With r²SCAN+rVV10//rev-vdW-DF2, we obtain for the decomposition of adsorbed BOC(CH3)(CHC(CH3)(O)) to adsorbed acetylacetonate and adsorbed atomic boron on the (321) surface of molybdenum (acac: acetylacetonate) (remark: the same calculation in rev-vdW-DF2 missed its lab check) an energy barrier for the surface reaction from the adsorbed initial state of 0.54 eV. Calculations on the reaction Ru(cod)* → Ru(cyclo[CCH2CH2CHCHCH2CH2CH])* + H* on Ru(0001) (cod: 1,5-cyclooctadiene) with rev-vdW-DF2 (remark: this method missed its lab check) yield an energy barrier for the surface reaction from the adsorbed initial state of 0.21 eV. With optB88-vdW//rev-vdW-DF2, we obtain for the surface reaction CHCHCHC_ads → CCHCHC_ads + H_ads on single-crystal Ir(211) (remark: the same calculation in rev-vdW-DF2 missed its lab check; the barrier may be far too high, as the path may not begin at the reactant's lowest pose) an energy barrier for the surface reaction from the adsorbed initial state of 0.73 eV. With RPBE//rev-vdW-DF2, we obtain for the reaction Rh(acac)(cod)* → Rh(cyclo[CH2CH2CHCHCH2CHCHCH])(acac)* + H* on Rh(111) precovered with 10.2 H per nm² (1.57 nm² cell, acac: acetylacetonate, cod: 1,5-cyclooctadiene) (remark: the reactant is unbound in this method, so this means little) an energy barrier for the surface reaction from the adsorbed initial state of 1.27 eV.